DFT results

W-substituted C54-TiSi$_2$(131) (one Ti site, 2.8 Å below the Si/Ti-terminated surface) (axes a < b < c) was studied in r2SCAN+rVV10 on rescaled rev-vdW-DF2 geometries (remark: the same calculation in rev-vdW-DF2 missed its lab check on pure metals), where its substitution energy of W for Ti relative to bulk W and bulk Ti equals 0.68 eV and its E$_{segr}$ from a like site at 4.6 Å depth to this site (negative if exothermic) equals 0.07 eV.

Ag on Ru's site at the coherent twin boundary on (10-11) in Ru (P63/mmc) was studied in DFT (r2SCAN) (remark: not checked against measurements), where its E$_{seg}$ at the tighter in-plane site of the fault, negative for binding equals -0.048 eV and its E$_{seg}$ at the most stable site near the fault, negative for binding equals -0.195 eV.

the gas-phase DEA reaction HfOBr$_2$ + e⁻ → HfBr$_2$⁻ + O was studied in B2GP-PLYP-D3(BJ)//ωB97X-D3(BJ) (remark: not checked against measurements), where its thermochemical threshold at 0 K equals 6.00 eV.

Within transition-state theory on optB88-vdW//r2SCAN+rVV10 (no better than guessing on published processes), the initial uptake of MoOF4 after the inhibitor acetylacetone (enol) (100 Pa; a full layer wherever it stays) on bare Mo(110) vs. a-SiO$_2$ (4.1 OH/nm²) (precursor at 10 Pa) (remark: r2SCAN+rVV10 missed its lab check on sticking probabilities; first steps on ideal surfaces, not a film's selectivity; one patch of a glass that a learned potential made; the limits are for a further step that takes 1 s or no time; the slab has a lower form; this approach missed its lab check on selectivity; uptake on Mo(110) is rough) is found to have a lower limit of log_10[R$_{uptake}$(Mo(110))/R$_{uptake}$(SiO$_2$)] at 250 °C of -10.3, a lower limit of log_10[R$_{uptake}$(Mo(110))/R$_{uptake}$(SiO$_2$)] at 400 °C of -11.2, a lower limit of log_10[R$_{uptake}$(Mo(110))/R$_{uptake}$(SiO$_2$)] at 550 °C of -11.5, an upper limit of log10(R_Mo(110)/R_SiO$_2$) for uptake at 250 °C of -4.7, an upper limit of log10(R_Mo(110)/R_SiO$_2$) for uptake at 400 °C of -3.9 and an upper limit of log10(R_Mo(110)/R_SiO$_2$) for uptake at 550 °C of -3.1.

The reaction AsH2C(CH3)3(g) → AsHC(CH3)3* + H* (dissociative adsorption) at two top atoms that surface each other across a trough (bare Si and bare Si) on otherwise H-passivated Si(110) surface (1.25 nm² cell) was studied in HSE06-D3(BJ)//r2SCAN+rVV10 (remark: r2SCAN+rVV10 missed its lab check on barriers; the saddle covers only part of the step), where its activation energy relative to the initial point of the path equals 0.40 eV, its E$_{TS}$ relative to separated reactants equals -0.80 eV and its reverse barrier equals 2.05 eV.

An O atom (bonded to 2 In and 1 Zn; to 2 In and 2 Zn without the defect; 2.75 Å from the defect) at interstitial H (charge +1; as a hydroxyl; nearest metals Zn at 2.3 Å, Zn at 2.4 Å, In at 2.6 Å, In at 2.6 Å and In at 2.8 Å) in In-Ga-Zn oxide (amorphous, 3:1:2 metal atomic ratio) was studied in LAK on r2SCAN geometries (remark: such values missed their lab check; a learned potential made the glass), where its nuclear quadrupole coupling constant C_Q of ¹⁷O equals 3.85 MHz.

Ga$_2$Ir (Cmcm, No. 63) (r2SCAN structure, axes a < c < b) was studied in r2SCAN with spin–orbit coupling, where its (ρ₀λ)_a, constant mean free path equals 9.48 ×10⁻¹⁶ Ω m², its (ρ₀λ)_b, constant mean free path equals 65.8 ×10⁻¹⁶ Ω m², its ρ₀λ product along c (constant mean free path approximation) equals 54.8 ×10⁻¹⁶ Ω m² and its ρλ product (constant mean free path, from the direction-averaged conductivity) equals 21.6 ×10⁻¹⁶ Ω m².

Within r2SCAN ΔSCF on r2SCAN+rVV10 geometries, a C atom (bonded to 3 H and C; one of 3 alike) of intact adsorbed tBuCOOH on amorphous Al$_2$O$_3$ surface with OH at an areal density of 7.2 nm⁻² (coverage 0.90 per nm²) (remark: not checked against measurements; one small patch, and a learned potential made the glass; the surface is metastable, as it has a lower form) is found to have a core-level C 1s binding-energy shift (relative to C bonded to 3 H and C in gaseous tBuCOOH) of -0.27 eV, an initial-state part of the C 1s shift (relative to C bonded to 3 H and C in gaseous tBuCOOH) of 0.46 eV and a final-state (screening) part of the C 1s shift (relative to C bonded to 3 H and C in gaseous tBuCOOH) of -0.73 eV.

Tricarbonyl(cycloheptatriene)molybdenum adsorbed on a full inhibitor layer of butanethiol (bound by BuSH → C4H9S* + ½ H2; 5.9 per nm²), less one molecule per cell, on clean Mo(110) surface (1.54 nm² cell) was studied in r2SCAN+rVV10, where its shortest O–H distance between the molecule and an inhibitor (O in the molecule, H in the inhibitor) equals 2.50 angstrom, its height of the precursor's Mo relative to the undisturbed layer's topmost non-H atom equals 2.6 angstrom and its sum of the Bader net atomic charges over the adsorbed molecule equals -0.19 e.

Within LAK on r2SCAN geometries, an O atom (bonded to 1 Ga and 2 Zn; 1.72 Å from the defect) at interstitial H (charge -1; as a hydroxyl; nearest metals Ga at 2.6 Å, Zn at 2.6 Å, Ga at 2.7 Å, Zn at 2.7 Å and In at 3.0 Å) in amorphous InGaZnO4 (cooled at 270 K/ps) (remark: such values missed their lab check; a learned potential made the glass; it may ionize in a larger cell; metals trap two of the electrons, and in HSE06 such forms are almost never as stable as charge +1; includes a lasting rearrangement of the glass) is found to have a nuclear quadrupole coupling constant C_Q of ¹⁷O of 4.49 MHz.

The reaction HfCl4 → HfCl3* + Cl* (dissociative adsorption) on (2×1) oxygen-covered W(110) surface at half-monolayer coverage in threefold sites (1.13 nm² cell) was studied in r2SCAN+rVV10 (remark: this method missed its lab check on barriers), where its activation energy from the adsorbed state equals 0.02 eV, its E$_{TS}$ relative to separated reactants equals -2.16 eV, its reverse barrier equals 0.19 eV and its overall barrier height, largest energy difference between any state and a later, higher one equals 0.02 eV.

Within ωB97X-D3(BJ), gaseous YMe3⁺ (doublet, cation of: trimethylyttrium) is found to have an Y Hirshfeld charge of 1.08 e, a least positive Hirshfeld group charge among the methyl ligands of -0.18 e, a most positive Hirshfeld charge of an individual coordinated methyl group of 0.29 e, an Y Hirshfeld spin population of 0.14, a minimum Hirshfeld spin population of an individual coordinated methyl group of 0.00 and a highest Hirshfeld spin density on any one methyl ligand of 0.85.

In$_2$PdSr (Cmcm, No. 63) (r2SCAN structure, axes a < c < b) was studied in HSE06 + Boltzmann transport with a constant relaxation time (remark: the same calculation in r2SCAN missed its lab check on Hall coefficients for a constant mean free path), where its weak-field ordinary Hall coefficient at 295 K with the magnetic field along the a axis equals -0.938 ×10⁻¹⁰ m³/C, its ordinary low-field Hall coefficient R$_H$ for B ∥ b at 295 K (negative for electrons) equals 6.05 ×10⁻¹⁰ m³/C, its ordinary weak-field Hall coefficient at 295 K with the field along the c axis (negative for electron-like carriers) equals 2.60 ×10⁻¹⁰ m³/C and its ordinary R$_H$ at 295 K (low-field limit, directional average, negative if electron-like) equals 2.57 ×10⁻¹⁰ m³/C.

the gas-phase dissociative ionization e⁻ + AlH2(OSiMe3) → AlH(OSiMe3)⁺ (rearranged) + H + 2 e⁻ was studied in ωB97M-V//ωB97X-D3(BJ) (remark: not checked against measurements), where its thermochemical threshold at 0 K equals 9.96 eV.

the aqueous cleavage of the Si-N bond of Si(NH2)(OH)2-N(SiH3)2 (a cluster model of silicon nitride) by water (helped by H3PO4) (3 further explicit waters, etchant at 1 mol/L, associative path) was studied in r2SCAN-D4/SMD//B3LYP-D4 (remark: this method missed its lab check; in ωB97M-V/SMD it lies below a neighboring minimum, so is no barrier from that side), where its Gibbs energy ΔG of transition state 2 (transfer of hydrogen) relative to the infinitely separated reactants at 25 °C equals -6.0 kJ mol⁻¹.

Within DFT (PBEsol), ZrO$_2$:Yb (Pca2₁, 12.5% cation-site substitution, 3.12% of O sites vacant for charge balance) (stress-free, one quasi-random Zr28Yb4O62 cell) (remark: linear only in small fields) is found to have an average clamped static dielectric constant of 30.8, a low-frequency dielectric constant along [100], the long axis, at constant strain of 23.4, a strain-clamped static dielectric constant ε$_{bb}$ of 28.6 and a static dielectric constant along the polar c axis at fixed strain of 40.2.

Within rev-vdW-DF2, Al(N(CH3)2)(dmap) adsorbed on Al-terminated θ-CuAl2(001) (dmap: 1-dimethylamino-2-propoxide) is found to have a net atoms-in-molecules (AIM) charge of the adsorbate of -0.43 e, a ΔWF on adsorption, 1.83 nm² per adsorbate of -1.25 eV and a top harmonic vibrational frequency of the adsorbed species of 3045 1/cm.

Within HSE06 on r2SCAN+rVV10 geometries, N-doped m-HfO$_2$ (P21/c), 6.25% of anion sites substituted, with 3.12% compensating O vacancies (stress-free, Hf32O58N4 cell) (remark: not checked against measurements) is found to have an energy referenced to the polar Pca21 structure of -80.7 meV per formula unit.

The reaction [C2H3O2]* + Mo(NMe2)4 → NMe2* + [C2H3O2]Mo(NMe2)3* (Mo(NMe2)4 = tetrakis(dimethylamido)molybdenum) at a full inhibitor layer of acetic acid (bound by AcOH → C2H3O2* + ½ H2; 5.6 per nm²) on bare TiN(100) slab (1.78 nm² cell, gas at 10 Pa) was studied in transition-state theory on rev-vdW-DF2//r2SCAN+rVV10 (remark: not checked against measurements; from a constrained structure, not a true saddle; its electronic state is in doubt; with estimated vibrations), where its log10 of the first-order rate constant for reaction of the adsorbed species, in s⁻¹, at 250 °C equals -28.5.

an isolated pair of neutral C and Fe atoms (lowest electronic state found, relative to the separate atoms) was studied in scalar-relativistic PBE0 (remark: not checked against measurements), where its interaction energy at a separation of 0.35 Å equals 897.5 eV, its interaction energy at a separation of 0.4 Å equals 642.3 eV, its interaction energy at a separation of 0.45 Å equals 467.5 eV, its interaction energy at a separation of 0.5 Å equals 340.3 eV, its interaction energy at a separation of 0.6 Å equals 179.3 eV and its interaction energy at a separation of 0.7 Å equals 94.18 eV.

The ligand transfer F* + SiCl(CH3)3 → Cl* + SiF(CH3)3, which hands Cl to a top Si atom (originally bonded to 3 O and 1 F) on α-cristobalite SiO$_2$(101) with an F coverage of 4.9 nm⁻² (1.63 nm² cell) was studied in HSE06-D3(BJ)//r2SCAN+rVV10 (remark: r2SCAN+rVV10 missed its lab check on barriers), where its activation energy from the adsorbed state equals 1.96 eV, its transition state energy with respect to the separated reactants equals 1.48 eV, its reverse activation energy from the adsorbed products equals 1.72 eV and its maximum energy climb along the path through desorption, from any state to a later one equals 1.96 eV.

Within HSE06 on r2SCAN geometries, a Ga atom (neighbours O at 1.84, 1.86, 1.88 and 2.19 Å; H at 2.05 Å; nearest metal Ga at 2.88 Å; 1.93 Å from the defect) at an O vacancy holding one H (charge 0; as H on metal; the missing O was bonded to 2 In and 2 Ga; nearest metals Ga at 1.9 Å, Ga at 2.1 Å, In at 2.2 Å, In at 2.6 Å and Ga at 3.4 Å) in amorphous In-Ga mixed oxide with a molar In-to-Ga ratio of 2:1 (remark: not checked against measurements; a learned potential made the glass; it may ionize in a larger cell; this method's Ga and In couplings were 30 to 70% too small in two measured radicals; the isotropic part lacks core polarization; this form is never the stable one in HSE06) is found to have a ⁶⁹Ga isotropic hyperfine coupling constant of 351 MHz, a ⁶⁹Ga principal hyperfine coupling (smallest in magnitude) of 332 MHz, a ⁶⁹Ga hyperfine coupling A$_{yy}$ (intermediate-magnitude principal value) of 333 MHz and a largest-magnitude principal value of the ⁶⁹Ga hyperfine tensor of 388 MHz.

Within ωB97M-V//ωB97X-D3(BJ), the Sb⁺ + F⁻ ion-pair channel in gas-phase electron–SbF collisions (remark: not checked against measurements; an atom's spin-orbit lowering may be too small) is found to have a thermochemical threshold at 0 K of 9.42 eV.

the isolated neutral He–Pt diatomic system (lowest electronic state found) was studied in scalar-relativistic r2SCAN, where its energy gap between the two lowest electronic configurations found at 1.5 Å equals 0.82 eV, its energy gap between the two lowest electronic configurations found at 1.6 Å equals 0.47 eV, its energy gap between the two lowest electronic configurations found at 1.8 Å equals 0.06 eV, its energy gap between the two lowest electronic configurations found at 2 Å equals 0.06 eV, its energy gap between the two lowest electronic configurations found at 2.2 Å equals 0.06 eV and its energy gap between the two lowest electronic configurations found at 2.4 Å equals 0.05 eV.

Within hybrid DFT (HSE06), the point defect $\mathrm{N_{Al}}$ in wurtzite AlN (P6$_3$mc, No. 186) (net spin 0 μB at charge 0 and 1 μB at charge -1, in a metastable form at charge -1) (remark: a lower electronic state was found; such barriers missed their lab check, and real ones can be far lower) is found to have an electron capture barrier E$_b$ (classical, CCD, initial charge state q = 0) of 0.01 eV and a nonradiative electron capture barrier in the Marcus approximation, charge state 0 before capture of 0.06 eV.

Within transition-state theory on r2SCAN+rVV10, the reaction Na-O + H2O → Na-OH + H-O of one molecule with one Na-O bond in vitreous Na$_2$Si$_2$O$_5$ (at one 2.48 Å bond picked for a low transition state, with the attacked Na bonded to 4 O, and the leaving O to 1 Si and 3 Na at angles of 96°, 120° and 121° to the bond) (remark: not checked against measurements; a learned potential made the glass; other bonds change too; may be several orders of magnitude too high; the search is unsure in glasses with a metal; leaves out any barrier to the bond's final parting; includes a lasting rearrangement of the glass; no tunnelling or back reaction) is found to have a log10 of the rate in s⁻¹, normalized per bond, at the equilibrium gas loading for 1 bar and 25 °C of 4.0.

the antipolar Pbca phase of HfO$_2$ with Sr substituted on 3.12% of the cation sites and 1.56% of the O sites vacant for charge compensation (clamped to the polar phase's (111) plane at +3% biaxial strain, in its own lowest orientation, one quasi-random Hf31SrO63 cell) was studied in DFT (LDA) (remark: not checked against measurements), where its ΔE relative to the polar Pca2_1 film equals -2.9 meV per formula unit.

the silyl-transfer reaction TiBr$_4$ + SiH$_2$Cl$_2$ → Ti(SiHCl$_2$)Br$_3$ + HBr in the gas phase was studied in ωB97M-V//ωB97X-D3(BJ), where its Eckart tunneling coefficient of the highest-lying transition state at 100 °C equals 1.1, its Eckart tunneling coefficient of the highest-lying transition state at 200 °C equals 1.1, its Eckart tunneling coefficient of the highest-lying transition state at 300 °C equals 1.1 and its Eckart tunneling coefficient of the highest-lying transition state at 400 °C equals 1.

The point defect $\mathrm{Au_{Zn}}$ in zincite (OZn) (charge -1, Au relaxed off the site, no free-carrier scattering, 1e20 defects/cm³) was studied in HSE06 (partly with r2SCAN force constants) + T-matrix and Boltzmann transport (remark: the same calculation in r2SCAN missed its lab check on dopants that give free carriers; the defect's scattering is probably a little low), where its phonon thermal conductivity normal to the c-axis at 300 K equals 24.8 W/(m·K) and its c-axis lattice thermal conductivity κ$_L$ at 300 K equals 27.7 W/(m·K).

the isolated neutral Ne–Au diatomic system (lowest electronic state found, classical scattering by the repulsive part of the potential, by centre-of-mass energy) was studied in scalar-relativistic ωB97M-V (remark: not checked against measurements), where its momentum transfer cross-section σ$_{mt}$ at a collision energy of 100 eV equals 3.55 Å², its momentum transfer cross-section σ$_{mt}$ at a collision energy of 300 eV equals 2.15 Å², its momentum transfer cross-section σ$_{mt}$ at a collision energy of 1000 eV equals 1.11 Å² and its momentum transfer cross-section σ$_{mt}$ at a collision energy of 3000 eV equals 0.549 Å².

the reaction Ni(dmap)2* → Ni(CH3N(CH3)CH2C(CH3)O)(dmap)* + H* on Al/Ni-terminated NiAl(110) (dmap: 1-dimethylamino-2-propoxide) was studied in optB88-vdW//rev-vdW-DF2 (remark: this method puts whole depositions too far uphill), where its ΔE$_{rxn}$ (species adsorbed separately) equals -0.40 eV.

Within ωB97M-V/SMD//B3LYP-D4, the aqueous cleavage of the Si-Ge bond of Si(OSiH3)3-GeH3 (a cluster model of SiGe under its native oxide) by HF (3 further explicit waters, etchant at 1 mol/L, associative path) (remark: this method missed its lab check; in ωB97M-V/SMD it lies below a neighboring minimum, so is no barrier from that side) is found to have a Gibbs free energy of TS3 (H transfer) relative to the separated reactants at 25 °C of 31.5 kJ mol⁻¹.